Computed values

HSE06, on r²SCAN's cells run on rhombohedral PbPdF6 [R-3, No. 148] finished: pressure coefficient dE_g/dp of the HSE06 bandgap = -24 meV per GPa, HSE06 hydrostatic gap deformation potential ∂E_g/∂ln V = 1.33 eV
HSE06, on r²SCAN+rVV10's cells run on Ba4AsCl5 [Immm] finished: pressure coefficient dE_g/dp of the HSE06 bandgap = -53 meV per GPa, HSE06 hydrostatic gap deformation potential ∂E_g/∂ln V = 1.52 eV
HSE06, on r²SCAN+rVV10's cells run on orthorhombic Cs4MgCdSe4 [I222, No. 23] finished: pressure coefficient dE_g/dp of the HSE06 bandgap = 154 meV per GPa, HSE06 hydrostatic gap deformation potential ∂E_g/∂ln V = -3.35 eV
HSE06, on r²SCAN's cells run on rhombohedral InNbF6 [R-3, No. 148] finished: pressure coefficient dE_g/dp of the HSE06 bandgap = -327 meV per GPa, HSE06 hydrostatic gap deformation potential ∂E_g/∂ln V = 5.92 eV
HSE06, on r²SCAN+rVV10's cells run on defect chalcopyrite CdGa2Se4 finished: pressure coefficient dE_g/dp of the HSE06 bandgap = 47 meV per GPa, HSE06 hydrostatic gap deformation potential ∂E_g/∂ln V = -1.93 eV
HSE06, on r²SCAN+rVV10's cells run on orthorhombic Ba2ScAlTe5 [Cmc2_1, No. 36] finished: pressure coefficient dE_g/dp of the HSE06 bandgap = -112 meV per GPa, HSE06 hydrostatic gap deformation potential ∂E_g/∂ln V = 3.67 eV